{"formula": "GaAl6PAs6", "sg": "R3m", "case": "neutral P interstitial, 42-atom cell", "xc": "HSE06", "remark": "doubtful", "computed largest gap near EF [eV]": 0.259}
{"formula": "monoclinic Si2S3Se", "sg": "Cm", "case": "chlorine at the sulfur position (site 2 of 3), 1 in 24", "xc": "r2SCAN+D3(BJ)", "total magnetic moment per cell [μB]": 1, "maximum site-projected spin moment [μB]": 0.151}
{"formula": "hexagonal Y6Cu6TeSe2", "sg": "P-62m", "xc": "PET-OMAD-S (machine-learned potential)", "E_f [eV atom⁻¹]": -0.8}
{"formula": "monoclinic Co3AlSi5(100) surface", "sg": "C2/c", "case": "11.4 Å film", "xc": "LDA", "vacuum work function [eV]": 5.1}
{"formula": "tetragonal ScRuPtSn", "sg": "I-4m2", "case": "antimony at the tin position, 1 in 8", "xc": "PBEsol", "substitutional energy [eV]": 0.3}
{"formula": "orthorhombic CrAl", "sg": "Imma", "xc": "TASK", "density of electronic states g(E) within roughly 0.2 eV on either side of the Fermi level [states/eV per atom]": 0.740, "mean magnitude of the group velocity on the Fermi surface [10⁵ m/s]": 3.103}
{"formula": "orthorhombic Li4TeSeO8", "sg": "P2221", "xc": "SOGGA", "remark": "doubtful: it includes the strain energy of another functional's geometry", "E_f [eV atom⁻¹]": -1.5}
{"formula": "tetragonal ZrTiPd14", "sg": "P4/mmm", "xc": "r2SCAN-L", "density of electronic states g(E) within roughly 0.4 eV on either side of the Fermi level [states/eV per atom]": 0.948}
{"formula": "orthorhombic Ce4Cu3PtIn2", "sg": "Amm2", "xc": "PET-OMat-S (machine-learned potential)", "arithmetic mean of the Voigt and Reuss shear moduli [GPa]": 26.07, "VRH Young's modulus [GPa]": 69.20, "frequency of the highest optical mode at Γ in the computed cell [1/cm]": 166.2, "energy relative to the composition-weighted average of Ce2Pt2In and Ce2Cu2In in their P4/mbm forms [meV atom⁻¹]": -14.20, "VRH Poisson's ratio": 0.327, "isotropic aggregate VP [km/s]": 3.443}
{"formula": "monoclinic RhPt5Zn6", "sg": "P2/m", "xc": "r2SCAN", "a [Å]": 4.437, "unit-cell parameter b [Å]": 5.773, "unit cell dimension c [Å]": 6.690}
{"formula": "La3AlO", "sg": "Pm-3m", "xc": "PBEsol", "density of electronic states g(E) within roughly 0.4 eV on either side of the Fermi level [states/eV per atom]": 0.682}
{"formula": "B20 PtAl", "sg": "P213", "xc": "HSE06", "E_f [eV atom⁻¹]": -1.2, "expt.": "formation enthalpy = -47.95 kcal/mol, or -1.04 eV/atom (298 K)"}
{"formula": "chalcopyrite ZnSnP2", "sg": "I-42d", "case": "scandium at the zinc position, 1 in 10", "xc": "PBEsol", "substitutional energy [eV]": -0.1}
{"formula": "monoclinic RhAgTe4", "sg": "P2/m", "xc": "HSE06", "density of electronic states g(E) within roughly 0.2 eV on either side of the Fermi level [states/eV per atom]": 0.255}
{"formula": "KNaCdSnS4", "sg": "C2", "xc": "HSE06", "computed band gap Eg [eV]": 3.0}
{"formula": "monoclinic Rb2CaBr4", "sg": "C2/m", "xc": "PBEsol", "atomic volume [Å³/atom]": 34}
{"formula": "tetragonal Ca2MgPt4Si3", "sg": "P-4m2", "case": "lead at the silicon position (4-fold site), 1 in 12", "xc": "HSE06", "density of electronic states g(E) within roughly 0.4 eV on either side of the Fermi level [states/eV per atom]": 0.381}
{"formula": "orthorhombic Ta4TiC5", "sg": "Immm", "xc": "r2SCAN", "density of electronic states g(E) within roughly 0.2 eV on either side of the Fermi level [states/eV per atom]": 0.283}
{"formula": "orthorhombic LaNi2In", "sg": "Pmma", "case": "magnesium at the indium position, 1 in 8", "xc": "r2SCAN+rVV10", "substitutional energy [eV]": 0.7}
{"formula": "trigonal Hf3NbC2Si2(11-20) surface", "sg": "P3m1", "case": "8.0 Å film", "xc": "optB88-vdW", "density of electronic states g(E) within roughly 0.2 eV on either side of the Fermi level [states/eV per atom]": 0.443}
{"formula": "BaPbSrCaTe4", "sg": "P2/m", "xc": "r2SCAN", "atomic volume [Å³/atom]": 38}
{"formula": "rhombohedral K4NaAt5", "sg": "R-3m", "case": "tellurium at the astatine position (site 2 of 3), 1 in 15", "xc": "HSE06", "a [Å]": 5.073, "unit cell dimension c [Å]": 63.20, "average bond length at the dopant site (6 nearest neighbors) [Å]": 3.635, "ΔV_atom/V_atom [%]": -0.269}
{"formula": "orthorhombic La2Ir2Cu(100) surface", "sg": "Immm", "case": "8.6 Å film", "xc": "optB88-vdW", "vacuum work function [eV]": 2.6}
{"formula": "orthorhombic AgInTe2", "sg": "Pna21", "case": "zinc at the indium position, 1 in 8", "xc": "LDA", "computed highest occupied to lowest unoccupied eigenvalue gap [eV]": 0.000}